Calculated properties

a-InGaZnO4 (cooling rate 270 K/ps), O atom (bonded to 2 In and 2 Zn; 3.79 Å from the defect) at interstitial H (charge -1; as a hydroxyl; nearest metals Zn at 2.4 Å, Ga at 2.4 Å, Ga at 2.8 Å, Ga at 3.4 Å and Ga at 3.6 Å) by LAK on r²SCAN geometries (remark: such values missed their lab check; a learned potential made the glass; metals trap two of the electrons, and in HSE06 such forms are almost never as stable as charge +1; includes a lasting rearrangement of the glass) => ¹⁷O quadrupole coupling C_Q (eQV_zz/h) -2.34 MHz